Simulation summary

Compound; Symmetry; System; Theory; Remark; Result
Ti4C3; C2/m; point defect Pb_Ti (site 1 of 2), 6.25% Pb-doped, under +3% (10-10) epitaxial strain; PBEsol; -; electronic DOS in a window of about ±0.4 eV centered on the Fermi energy 0.526 states/eV per atom
InGa4AlAs6; P3m1; point defect V_As (q = 0) (site 1 of 6), relative to the pure elements, supercell of 36 atoms; LDA; doubtful: it includes the strain energy of another functional's geometry; E_form 3.5 eV
HfZrSi2O8; I-4; point defect Ge_Si (site 1 of 2), 1/4 substitution; HSE06@PBE; -; "calculated widest gap in the density of states around EF 6.307 eV; calculated E_gap (HOMO-LUMO) 6.307 eV"
La4Sb3; I-43d; point defect Pb_Sb, 1/12 substitution; LDA; doubtful: it includes the strain energy of another functional's geometry; ΔE_sub 1.1 eV
Nb2WRuN3; Imm2; (100) face, film thickness 10.5 Å; PBE; doubtful: it includes the strain energy of another functional's geometry; E_surf 1.3 J m⁻²
TaWMo2S8; Pmm2; -; PBE+D3(BJ); -; "a 3.191 angstrom; unit-cell edge length b 11.96 angstrom; c-axis length 5.535 angstrom"
TiSn3Se8; P2/m; sheet, 2 layers; PBE+D3(BJ); -; ionization potential (IP) 5.9 eV
MgZn2Si3N6; Cm; -; PBE+D3(BJ); -; "mean Zn–neighbor distance (4 nearest neighbors) 1.988 angstrom; mean Mg–neighbor distance (4 nearest neighbors) 1.986 angstrom"
PdPtBr4; -; two-dimensional (2D) nanosheet; PBEsol; -; "mean nearest-neighbour distance 2.424 angstrom; distance between the outermost atomic planes 5.399 angstrom; a 6.533 angstrom; unit-cell edge length b 8.440 angstrom; mean Br–neighbor distance (2 nearest neighbors) 2.429 angstrom"
CoFe; P21/m; (010) face, film thickness 8.0 Å; PBE; -; "mean nearest-neighbour distance 2.397 angstrom; film thickness (nucleus to nucleus) 6.015 angstrom; separation of the closest pair of atoms 2.373 angstrom"
IrNiSi2; Pmn21; (100) face, film thickness 3.5 Å; MACE-MPA-0 (machine-learned potential); doubtful; E_surf 1.4 J m⁻²
GePb3C3Sn; P3m1; -; AM05; -; electronic DOS in a window of about ±0.2 eV centered on the Fermi energy 0.148 states/eV per atom